monoclinic Sr2GaGeN (P21/m) | hybrid DFT (HSE06) | calculated VBM–CBM gap 0.55 eV
Sr4PbO6 (R-3c) | hybrid DFT (HSE06) | calculated VBM–CBM gap 3.41 eV
(11-20)-oriented rhombohedral TiTa2Ru4Al surface (R-3m), 10.9 Å film | HISS | calculated VBM–CBM gap 0.00 eV
PdAsN (P213) | DFT (r2SCAN) (remark: doubtful: the gap is so narrow that the bands may be crossed or inverted) | calculated VBM–CBM gap 0.04 eV
(001)-oriented orthorhombic AgCu surface (Cmmm), 12.4 Å film | hybrid DFT (HSE06) | calculated VBM–CBM gap 0.00 eV
tetragonal LaSb2O4Br (P4/mmm) | hybrid DFT (HSE06) | calculated VBM–CBM gap 1.27 eV
orthorhombic Nb6MoMn (Cmmm) | LAK | calculated VBM–CBM gap 0.00 eV
(10-11)-oriented rhombohedral Li4BaAs2 surface (R-3m), 11.4 Å film | HISS | calculated VBM–CBM gap 1.90 eV
(100)-oriented orthorhombic ordered Cd0.2Zn0.8S0.4Se0.6 surface (Imm2), 7.9 Å film | hybrid DFT (HSE06) | calculated VBM–CBM gap 2.85 eV
(110)-oriented tetragonal Ta4MoCr surface (P4/mmm), 4.5 Å film | DFT (r2SCAN) | calculated VBM–CBM gap 0.00 eV
(010)-oriented orthorhombic Sr2Zn3O5 surface (Immm), 4.2 Å film | hybrid DFT (HSE06) | calculated VBM–CBM gap 3.21 eV
(001)-oriented tetragonal VAu8 surface (I4/mmm), 6.0 Å film | hybrid DFT (HSE06) (remark: not the ground state) | calculated VBM–CBM gap 0.00 eV
(010)-oriented monoclinic YSc2Hf3N6 surface (C2/m), 4.8 Å film | hybrid DFT (HSE06) | calculated VBM–CBM gap 0.00 eV
(010)-oriented monoclinic SrBiO2Br surface (P21/m), 10.6 Å film | r2SCAN+rVV10 | calculated VBM–CBM gap 3.49 eV
trigonal K2RhF6 (P-3m1) | hybrid DFT (HSE06) | calculated VBM–CBM gap 2.12 eV
(110)-oriented tetragonal Co4PdAl5 surface (P4/mmm), 6.0 Å film | DFT (r2SCAN) | calculated VBM–CBM gap 0.00 eV